First-principles data

Task: estimate the rev-vdW-DF2 result for Ru(Me-amd)2(CO)2 adsorbed on Ru(10-15) precovered with 10.6 B per nm² (1.69 nm² cell, Me-amd: N,N'-dimethylacetamidinate) (remark: the surface itself rearranges; a bond is so stretched that an adsorbate may be little more than its pieces; the search may have missed a lower arrangement of the layer).
Answer: closest Ru(ads)–B(surf) contact 2.61 Å, shortest bond between an Ru atom of the adsorbate and an Ru atom of the surface 2.65 Å, closest N(ads)–B(surf) contact 1.56 Å, closest C(ads)–Ru(surf) contact 1.88 Å, closest O(ads)–Ru(surf) contact 2.34 Å and largest Ru-N bond length inside the adsorbate 2.18 Å